Q: What does DFT-r2SCAN give for the hafnium gallium germanide HfGaGe (Cmcm)?
A: The ε′(633 nm) is 9.4 and the imaginary part of the dielectric constant at a wavelength of 633 nm is 20.

Task: estimate the r2SCAN+rVV10 result for the lanthanum ruthenium selenide La2RuSe (P4mm).
Answer: ε′(633 nm) -0.84 and imaginary part of the dielectric constant at a wavelength of 633 nm 12